[r²SCAN] Co2ZrSi2 (I4/mmm), Ga_{Zr} defect, 1/5 substitution: DOS within ~0.4 eV of E_F = 0.495 states/eV per atom
[BEEF-vdW] Cu3Au-type Pt3Sn, Zn_{Sn} defect, 25% Zn-doped: DOS within ~0.4 eV of E_F = 0.567 states/eV per atom
[HISS] TlHBr2 (I4/mcm): calculated bandgap energy = 3.7 eV
[PBEsol] Ag3O4, (010) film, about 9 Å thick: DOS within ~0.2 eV of E_F = 0.605 states/eV per atom
[r2SCAN+SOC] CuAu11Si2 (Immm), pair arrangement: intermediate (remark: doubtful: it includes the strain energy of another functional's geometry): defect–defect interaction energy (negative if attractive) = -0.052 eV
[PBEsol] CuIn2Sn2 (C2/c): softest optical mode frequency at q = 0 (negative if unstable) = 34.60 1/cm
[SevenNet-0 (machine-learned potential)] Hf10Pd5Pt (Cmmm), dopants on nearby sites: defect–defect interaction energy (negative if attractive) = 0.030 eV
[HSE06] Ti2ZnAl3 (P63/mmc), neutral Zn_{Ti} defect, relative to the pure elements, supercell of 36 atoms (remark: doubtful: it includes the strain energy of another functional's geometry): E_f = 1.5 eV
[HSE06] RbAgH2Br4 (I222), Cl_{Br} defect, 1/16 substitution: calculated maximum bandgap in the neighbourhood of the Fermi energy = 4.257 eV, calculated electronic gap between occupied and empty levels = 4.257 eV
[r²SCAN] Cu2Sb2S5, Cd substituting for Sb in a sheet, 1 in 8 (remark: doubtful: the cells may differ in a second way, such as a distortion that only some of them made, so their differences needn't come from the stated change): substitutional energy = 0.0 eV
[PBEsol] Ba2SnTe3 (C2/c): cell volume per atom = 39 Å3/atom
[r²SCAN] YScInN3 (P4/nmm): calculated minimum direct band gap = 0.892 eV
[mTASK] Mg2TiO4 (P4122), Bi substituting for Mg (6-fold site), 1 in 8: total spin magnetic moment of the cell = 1 Bohr magnetons, maximum local spin moment = 0.882 Bohr magnetons
[r²SCAN] argutite (germanium dioxide), Be_{Ge} defect, 1/8 substitution: cell length a = 4.398 Å, lattice parameter c = 2.848 Å, doped-site bond distance d_avg, averaged over the 6 nearest neighbours = 1.853 Å, ΔV/V (per-atom volumes) = -1.356 %
[LDA] CoAuSn4, (10-10)-oriented film, approx. thickness: 8 Å, orientation: {211} (parent cubic basis): DOS within ~0.2 eV of E_F = 0.607 states/eV per atom
[PBEsol] Pd3AuSn2Sb6 (R-3) (remark: without LO-TO splitting): ω_max(Γ) = 194 1/cm
[PBEsol+DMFT] TiZrCN (R3m): largest long-lived d-shell local moment in the paramagnetic state = 0.037 Bohr magnetons, maximum short-time (τ = 0) d-shell moment = 1.472 Bohr magnetons
[EAM (force field)] PtPd3Ag2 (P21/m): bulk modulus = 172 GPa
[PBEsol] BaSr3S4 (P63/mmc): calculated bandgap energy = 1.7 eV
[HISS] ZrCu3 (P63/mmc): DOS within ~0.2 eV of E_F = 0.575 states/eV per atom
[LDA] trivanadium tetrasulfide (C2/m), (110)-oriented surface, 12.2 Å thick layer (remark: not the ground state): magnetization M = 0.3 μ_B/atom
[TM] SrScCuSeTe2 (Cmcm): m_h* (harmonic average over directions) = 0.328 mₑ
[HSEsol] YTlSeTe (P-6m2), (11-20)-oriented surface, 6.3 Å thick layer: E_vac − E_VBM = 4.8 eV
[r²SCAN] In8PAs7 (Pmm2), C_{As} defect (site 5 of 5), 1/14 substitution: substitutional energy = 3.5 eV
[r²SCAN] manganese distannide (I4/mcm), Lu_{Sn} defect, 1/16 substitution (remark: doubtful): substitutional energy = -1.2 eV
[r²SCAN] HfMoO4 (Cmmm), neutral V_{O} defect (next to 1 Hf and 2 Mo), supercell of 24 atoms (remark: doubtful: the average over energy may be far from the value at the Fermi level itself, and can even change the other way): DOS within ~0.4 eV of E_F = 0.232 states/eV per atom, spin polarisation near the Fermi level = 80.19 %
[PBEsol] plutonium trichloride (P63/m), La_{Pu} defect, 1/6 substitution: cell length a = 7.315 Å, lattice parameter c = 4.188 Å, doped-site bond distance d_avg, averaged over the 9 nearest neighbours = 2.902 Å, ΔV/V (per-atom volumes) = 1.555 %
[r2SCAN+rVV10] MgPb2S3 (Immm): formation energy from the elements = -1.0 eV/atom
[r²SCAN] NbAuAl (P63/mmc), (11-20)-oriented surface, 4.4 Å thick layer: workfunction = 4.7 eV
[HSE06] Co2Ni7 (P-31m), (11-20) surface, 4.2 Å film: calculated bandgap energy = 0.0 eV
[r2SCAN+SOC] Rb2NaHgF6 (Fm-3m), Cd_{Hg} defect, 1/4 substitution (remark: doubtful: the cells may differ in a second way, such as a distortion that only some of them made, so their differences needn't come from the stated change): DOS within ~0.4 eV of E_F = 0.493 states/eV per atom
[PBEsol] LiNbO3-type ZnGeO3 (R3c), In substituting for Zn, 1 in 8: calculated maximum bandgap in the neighbourhood of the Fermi energy = 1.327 eV, calculated electronic gap between occupied and empty levels = 0.000 eV